Calculated properties

According to DFT-r2SCAN, C4F2InO2 (P-1, No. 2) (remark: doubtful: it includes the strain energy of another functional's geometry) has a formation energy from the elements of -0.87 eV atom⁻¹.

According to rev-vdW-DF2, Cu2CdSnO4 (C2) has a formation energy from the elements of -0.81 eV atom⁻¹.

At the DFT-PBEsol level, Li2PtF6 (Fm-3m) shows a formation energy from the elements of -1.87 eV atom⁻¹.

At the r2SCAN+rVV10 level, AlV3 (Cmcm, No. 63) shows a formation energy from the elements of -0.19 eV atom⁻¹.